DFT results

1. tetragonal ordered In0.5Al0.5P [#115], point defect La_Al, with the pure elements as reservoirs: HSE (remark: a hybrid suits this metal reservoir poorly; not checked against measurements) E_form (E_F at midgap) -0.05 eV, stable charge state q at midgap E_F 0.00 e, ΔE_f(q = 0) with the Fermi energy at the VBM -0.05 eV
2. hexagonal Ti2AlN [#194], vacancy-mediated rhodium diffusion, on Al's site, paired with a vacancy of Al: PBEsol on r2SCAN geometries (remark: the same calculation in r2SCAN missed its lab check) extrinsic diffusion activation energy (fixed vacancy concentration) 0.89 eV
3. fluorinated bixbyite In2O3(111), with 10.1 F per nm², recoil ejection of O from the surface, kick along the outward normal to the O atom, which has 3 O-In bonds to the surface and lies 1.27 Å below the highest atom, 1.78 nm² cell at 0 K, one trajectory after a recoil of 7.199 eV: r2SCAN molecular dynamics net upward shift of the oxygen atom 5.89 fs into the trajectory 0.54 Å, net upward shift of the oxygen atom 12.62 fs into the trajectory 1.07 Å, net upward shift of the oxygen atom 19.97 fs into the trajectory 1.50 Å, net upward shift of the oxygen atom 32.21 fs into the trajectory 2.02 Å, net upward shift of the oxygen atom 47.99 fs into the trajectory 2.51 Å, net upward shift of the oxygen atom 68.99 fs into the trajectory 3.01 Å
4. Ru48W12N40 with an amorphous structure, melt-quenched, atoms at rest: PBEsol + Kubo-Greenwood (remark: the same calculation in r2SCAN missed its lab check on glasses; a learned potential made the glass) residual resistivity 194 uOhm cm
5. a-InGaZnO (In:Ga:Zn = 5:1:6) with one O atom replaced by F, at an O site originally bonded to Ga at 1.87 Å, Zn at 2.02 Å, Zn at 2.10 Å, Zn at 2.14 Å: HSE06 (relaxed in HSE06) (remark: a learned potential made the glass; not checked against measurements; one site in one model; one of its charges may have a lower form; may include the glass's own relaxation; includes a lasting rearrangement of the glass) charge-state transition level (1+/1−) under the CBM -0.79 eV
6. bare In0.5Ga0.5As(110), etch step *AsH + HF(g) → F (on 1 In) + *AsH-H (HF splitting its H-F bond; once the site has reacted with 1 HF), 1.46 nm² cell: r2SCAN+rVV10 (remark: the alloy is an ordered stand-in; charges from the smooth valence density) overall Bader (AIM) charge on the atoms of gas-phase origin with the products adsorbed on the surface -0.80 e
7. Si–N bond cleavage in Si(CH3)2(NH2)-NHSiH3 (a cluster model of SiCN) by H3PO4 together with H3O⁺ in aqueous solution, 3 further explicit waters, etchant at 1 mol/L, its parts already together, associative path: r2SCAN-D4/SMD//B3LYP-D4 (remark: this method missed its lab check; the vibrations don't confirm a saddle) ΔG_TS1 relative to the sum of the isolated reactants (Si–O bond making, T = 25 °C) -13.1 kJ mol⁻¹
8. tetragonal Al3Hf [#139], freestanding 2.96 nm thick membrane with (101) surface orientation, made, D022 structure, 33 atomic layers, both faces Al-terminated and cut 0.90 Å above the next Al layer, 300 K, current along [1-1-1]: PBEsol on rescaled r2SCAN geometries (remark: not checked against measurements; partly reconstructed from the ideal cut) ballistic conductance per unit width at E − E_F = -0.2 eV 17.5 G₀/nm, ballistic conductance per unit width at E − E_F = -0.1 eV 16.4 G₀/nm, ballistic conductance per unit width at E − E_F = +0.1 eV 13.6 G₀/nm, ballistic conductance per unit width at E − E_F = +0.2 eV 12.1 G₀/nm
9. excess chlorine atom in a-W36Si14N50, in one cell, at the most stable site, with nearby atoms W 2.54, W 2.75, N 2.77, N 2.85, W 3.18 Å away: r²SCAN (remark: a learned potential made the glass) Bader charge on Cl -0.65 e, rough estimate of the partial volume of chlorine 5.8 Å^3, ΔM on Cl incorporation 0.27 μB, largest shift in a host atom's position (one nitrogen atom) 1.22 Å
10. bare GaN(10-10), Cl atom (bonded to Si, and to Ga of the surface; Cl-Si 2.48 Å, Cl-surface Ga 2.31 Å) of intact adsorbed Si2Cl6, coverage 1.01 per nm²: r2SCAN ΔSCF on r2SCAN+rVV10 geometries (remark: its lab check passed, but had no case like this; partly dissociated, with a bond stretched by over 18%; at best metastable, as a reacted form is lower) binding energy E_b of the chlorine 2p3/2 level with respect to the vacuum level of the surface without adsorbates (calibrated to one measured line) 204.03 eV
11. elementary step CHCN* → CH* + CN* on HfN(100) with mixed Hf/N termination: RPBE//rev-vdW-DF2 (remark: not checked against measurements) ΔE_rxn (species adsorbed separately) 1.48 eV
12. monoclinic InGaZnO4 [#10], Li_Zn–Sn_Ga center, Ga and Zn ordered in rows, charge +1, spin 1/2, about C1 symmetry, nucleus: O with 2 Ga at 1.91 to 2.12 Å and 2 Zn at 1.97 to 2.01 Å, 2.69 Å from the atom with the most spin: HSE oxygen-17 hyperfine interaction tensor eigenvalue closest to zero 0.63 MHz, principal component of A(¹⁷O) with the second-largest magnitude 0.71 MHz, oxygen-17 hyperfine interaction tensor eigenvalue farthest from zero -21.4 MHz, A_iso^core(¹⁷O) 5.94 MHz
13. the gas-phase oxidative addition Mo(EtCp)2 + CH3CH2I → Mo(C2H5)(EtCp)2I: ωB97M-V//ωB97X-D3(BJ) (remark: this method missed its lab check on activation energies; backside and radical paths weren't searched) activation enthalpy at 298 K relative to the separated reactants on the singlet surface 65.0 kJ mol⁻¹
14. decomposition of TaBr5* to TaBr4* + Br* over silicon-terminated TaSi2(10-12) with preadsorbed chlorine (7.9 atoms/nm²), 1.53 nm² cell: r2SCAN+rVV10//rev-vdW-DF2 (remark: the same calculation in rev-vdW-DF2 missed its lab check on clean surfaces' barriers; the surface itself rearranges; counts from the reactant's rearranged layer; the top may be too high, as its layer is in a higher form than the reactant's; may include a further rebuilding of the surface; the clean surface was searched harder than the layer; it binds differently on the clean surface) transition-state destabilization relative to the clean surface, both energies referenced to the gas (positive = less stable) 2.76 eV
15. adlayer of atomic Al on Al/Cu-terminated θ-CuAl2(101), 1.41 nm² cell: r2SCAN+rVV10//rev-vdW-DF2 (remark: not checked against measurements; at best metastable in rev-vdW-DF2) E_f per adsorbate at 17.1 nm⁻² (average, referenced to bulk Al) 0.04 eV
16. one Au adatom on strained Rh(111) (ε_xx = ε_yy = +3%): GGA-PBEsol (remark: the same calculation in r2SCAN+rVV10 missed its lab check on metal adatoms) atomic adsorption energy with respect to the isolated atom (negative means binding) -3.448 eV
17. GaP, point defect Os_Ga, net spin 1 μB at charge 0 and 2 μB at charge -1: HSE (remark: the spin is unsure) charge-state transition level (0/1−) referenced to the VBM 1.52 eV, charge-state transition level (0/1−) under the CBM 0.74 eV
18. reaction AlH(acac)* → Al(acac)* + H* on Al-terminated Ni2Al3(10-11), acac: acetylacetonate: RPBE//rev-vdW-DF2 (remark: an earlier saddle may be higher) barrier height from the adsorbed reactant to the transition state 0.67 eV
19. Si3H8* → SiH3SiH2* + SiH3* on Si-terminated NiSi2(111) with 15.6 preadsorbed Si atoms/nm², 1.15 nm² cell: harmonic transition-state theory on optB88-vdW//rev-vdW-DF2 (remark: the same calculation in rev-vdW-DF2 missed its lab check on clean surfaces' barriers) base-10 logarithm of the forward reaction rate constant in s⁻¹ at 200 °C 0.1, base-10 logarithm of the forward reaction rate constant in s⁻¹ at 300 °C 2.2, base-10 logarithm of the forward reaction rate constant in s⁻¹ at 400 °C 3.6, log10 of the reactive sticking probability at 300 °C -9.7
20. BP (space group F-43m) doped with C to 2.7×10²¹ cm⁻³ (6.25% substitution of B), periodic array of neutral dopants, at the undoped r2SCAN lattice, no spin-orbit coupling: TASK on r2SCAN geometries (remark: not checked against measurements) ε_F − ε_c for the undoped host with a jellium background at matched electron concentration 0.500 eV
21. the product complex of the gas-phase ligand exchange NiCl2 + Al(N(CH3)2)3 → Ni(N(CH3)2)Cl + Al(N(CH3)2)2Cl, triplet: ωB97X-V r(Al–Cl) for the bond made in the reaction 2.15 Å, Mayer bond order (MBO) of the Al–Cl bond created during the reaction 1.12
22. O-vacancy center near the interface of a nitrided SiO2 gate dielectric on polar-oriented 4H-SiC, 2.1 Å into the amorphous SiO2 from interface 1, the Si face, (0001), of 4H-SiC against nitrided SiO2, total charge 0, reaction: Si-Si + H2O → Si-OH + H-Si: HISS (remark: one path at one site in one model; not checked against measurements) initial-state energy on the reaction path, measured from the bare neutral site and isolated H2O -0.36 eV, energy at the top of the minimum-energy path relative to the unreacted neutral site and isolated H2O 0.48 eV, relative energy of the final state (zero: separated neutral site and H2O gas molecule) -2.45 eV
23. reaction Mo((CH3)3CN)2Cl2* → Mo((CH3)3CN)2Cl* + Cl* on Mo(110) precovered with 5.7 CH3 per nm², 1.75 nm² cell: rev-vdW-DF2 (remark: this method missed its lab check on clean surfaces' barriers; the saddle has no imaginary mode on a rigid slab) apparent activation barrier, referenced to the gas-phase reactant -2.25 eV
24. ZnO, point defect Pd_Zn, charge +1, spin 3/2, about C3v symmetry, nucleus: O with 4 Zn at 1.95 to 1.98 Å, 4.99 Å from the atom with the most spin, mean of 6 alike: PBEsol on HSE06 geometries a_iso(¹⁷O) -0.88 MHz, anisotropic ¹⁷O hyperfine coupling constant b (A∥ = a + 2b) -0.80 MHz, electric quadrupole interaction constant eQV_zz/h of O-17 -0.33 MHz, local spin population from Voronoi analysis 0.013 electrons